DFT results

cubic La₄Zn₂N (Fd3̄m); r²SCAN; V/N: 25 Å³/atom
monoclinic Ag₅Ga (C2/m); r²SCAN+rVV10; V/N: 17 Å³/atom
monoclinic Ta₄₄VB₉₀ (C2/m); r²SCAN; V/N: 9 Å³/atom
BiCdO3 (R3); r²SCAN; V/N: 14 Å³/atom